First-principles data

CH3-modified Si(111) with one Si–CH3 bond at every surface Si atom, band of the antisymmetric C-H stretch of CH3 bonded to Si (18 modes per cell), computational cell 1.2 nm² in area; rev-vdW-DF2 (remark: not checked against measurements); infrared intensity (per cell, field normal to the surface) 0.3 km/mol
(101)-oriented alpha-cristobalite SiO2 with 4.9 Q3 Si-OH surface sites per nm², band of the O-H stretch of weakly hydrogen-bonded OH bonded to Si (one mode per cell) at the reacting site after the step O-H* + HfCp(NMe2)3 → O-Hf(C5H5)(NMe2)2* + HNMe2, computational cell 1.6 nm² in area; rev-vdW-DF2 (remark: not checked against measurements; the product may have lower forms); infrared intensity (per cell, field normal to the surface) 0.0 km/mol